| Compound | Symmetry | Functional | Mean atoms-in-molecules (AIM) charge on In [e] | Mean atoms-in-molecules (AIM) charge on Rh [e] | Mean atoms-in-molecules (AIM) charge on I [e] |
|---|---|---|---|---|---|
| InRhI6 | C2 | r2SCAN+rVV10 | 1.19 | 0.33 | -0.25 |